With G0W0@ωB97X-D3(BJ)//ωB97X-D3(BJ), we obtain for gaseous CH3OO (name: methylperoxyl radical) (remark: not checked against measurements) an EB of occupied level 1 (numbered from the HOMO, degenerate levels grouped) of 10.8 eV, an EB of occupied level 2 (numbered from the HOMO, degenerate levels grouped) of 11.2 eV, an EB of occupied level 3 (numbered from the HOMO, degenerate levels grouped) of 11.4 eV, an EB of occupied level 4 (numbered from the HOMO, degenerate levels grouped) of 13.5 eV, an EB of occupied level 5 (numbered from the HOMO, degenerate levels grouped) of 14.6 eV and an EB of occupied level 6 (numbered from the HOMO, degenerate levels grouped) of 14.8 eV.

With G0W0@ωB97X-D3(BJ)//ωB97X-D3(BJ), we obtain for gaseous NbCl5(NMe3) (name: pentachloro(trimethylamine)niobium) (remark: not checked against measurements) an EB of occupied level 1 (numbered from the HOMO, degenerate levels grouped) of 10.5 eV, an EB of occupied level 2 (numbered from the HOMO, degenerate levels grouped) of 10.9 eV, an EB of occupied level 3 (numbered from the HOMO, degenerate levels grouped) of 11.1 eV, an EB of occupied level 4 (numbered from the HOMO, degenerate levels grouped) of 12.0 eV, an EB of occupied level 5 (numbered from the HOMO, degenerate levels grouped) of 12.4 eV and an EB of occupied level 6 (numbered from the HOMO, degenerate levels grouped) of 13.1 eV.

With G0W0@ωB97X-D3(BJ)//ωB97X-D3(BJ), we obtain for gaseous Ru(Me-amd)(CO)2 (name: dicarbonyl(N,N'-dimethylacetamidinato)ruthenium) (remark: not checked against measurements) an EB of occupied level 1 (numbered from the HOMO, degenerate levels grouped) of 7.5 eV, an EB of occupied level 2 (numbered from the HOMO, degenerate levels grouped) of 8.3 eV, an EB of occupied level 3 (numbered from the HOMO, degenerate levels grouped) of 8.6 eV, an EB of occupied level 4 (numbered from the HOMO, degenerate levels grouped) of 8.7 eV, an EB of occupied level 5 (numbered from the HOMO, degenerate levels grouped) of 9.0 eV and an EB of occupied level 6 (numbered from the HOMO, degenerate levels grouped) of 9.4 eV.

Calculations on gaseous CF3O (name: trifluoromethoxy radical) with G0W0@ωB97X-D3(BJ)//ωB97X-D3(BJ) (remark: not checked against measurements) yield an EB of occupied level 1 (numbered from the HOMO, degenerate levels grouped) of 14.0 eV, an EB of occupied level 2 (numbered from the HOMO, degenerate levels grouped) of 14.8 eV, an EB of occupied level 3 (numbered from the HOMO, degenerate levels grouped) of 16.1 eV, an EB of occupied level 4 (numbered from the HOMO, degenerate levels grouped) of 16.2 eV, an EB of occupied level 5 (numbered from the HOMO, degenerate levels grouped) of 16.9 eV and an EB of occupied level 6 (numbered from the HOMO, degenerate levels grouped) of 17.3 eV.